First-principles data

AlFeRe2 in No. 47 was studied in SevenNet-0 (machine-learned potential), where its highest zone-centre vibration of the computed cell equals 423.7 cm⁻¹.

Within r2SCAN, GaAlCuS3Br in No. 8 is found to have a highest zone-centre vibration of the computed cell of 455.5 cm⁻¹ and an energy of mixing from CuGa2S3Br and CuAl2S3Br in the Cm structure of -3.443 meV/atom.